Computed values

Task: estimate the CHGNet 0.3.0 (machine-learned potential) result for YSc2N3 [P-3m1] (ε_biax = -1% in the (10-10) plane).
Answer: strain energy Es 2.157 meV/atom and avg. in-plane stress (+ = tension) -2.881 GPa

Q: What does PET-OMAD-S+D3(BJ) (machine-learned potential) give for MgZn4CdO6 [P3m1] (ε_biax = +1.6% in the (0001) plane, all other strains zero)?
A: The strain energy Es is 5.566 meV/atom and the avg. in-plane stress (+ = tension) is 4.409 GPa.

Q: What does MACE-MPA-0 (machine-learned potential) give for Ta3SnS6 [P6_3/mcm] (ε_biax = -2.4% in the (11-20) plane, all other strains zero)?
A: The strain energy Es is 12.28 meV/atom and the avg. in-plane stress (+ = tension) is -3.953 GPa.

Task: estimate the PBEsol result for Ba2HfRuO6 [P4/mmm] (+1.6% biaxial strain in the (001) plane, other dimensions held) (remark: not the ground state; doubtful).
Answer: strain energy Es 8.598 meV/atom and avg. in-plane stress (+ = tension) 5.931 GPa